Compound, Symmetry, System, Theory, Remark, Substitution energy [eV]
CsInBr3, R-3, "Al substituting for In (site 1 of 2), 1 in 6", DFT (r2SCAN), -, -0.73
LaRh2PtB, P2/m, "Y substituting for La, 1 in 6", DFT (PBEsol), -, -0.52
N₈Sc₇Y, #47, "Al on the Sc site (Al_Sc) (site 3 of 4), 1-in-14 replacement", DFT (r2SCAN), -, 2.70
wurtzite cadmium(II) selenide, -, "Sb on the Cd site (Sb_Cd), 1-in-18 replacement", r²SCAN+D3(BJ)-ATM, doubtful: it includes the strain energy of another functional's geometry, 2.87
Co₄RhTa, #216, "Sc on the Ta site (Sc_Ta), 1-in-4 replacement", hybrid DFT (HSE06), "doubtful: the cells may be in different spin or electronic states, so their differences needn't come from the stated change", -1.02
Ag₂BaGa₂Mg₂, #166, "Zn on the Ga site (Zn_Ga), 1-in-8 replacement", PET-OMAD-S (machine-learned potential), -, 0.40
CdGa₄Sb₄Se, #8, "Sn on the Sb site (Sn_Sb) (site 2 of 4), 1-in-12 replacement", r²SCAN+SOC, doubtful: it includes the strain energy of another functional's geometry, 0.82
NbSc₂Si₂, #127, "Zr on the Sc site (Zr_Sc), 1-in-12 replacement", DFT (r2SCAN), -, -0.47